DFT results

TiTa2C (Cmmm) by r²SCAN => ΔE_f -0.39 eV/atom
Al₈BC₅ (Cm) by r2SCAN+rVV10 => ΔE_f -0.08 eV/atom
InGeTe (R3̄m) by vdW-DF-cx => ΔE_f -0.14 eV/atom
MgZr₂N₃ (Immm) by r²SCAN => ΔE_f -1.73 eV/atom
GaNbI₈ (C2/m) by r2SCAN+U => ΔE_f -0.56 eV/atom
LiY₂Sn₆ (Cmmm) by r²SCAN => ΔE_f -0.46 eV/atom
AgZn₂GaSe₄ (I4̄2m) by HSE06 => ΔE_f -0.72 eV/atom
Zr2Se (P63/mmc) by r²SCAN => ΔE_f -1.02 eV/atom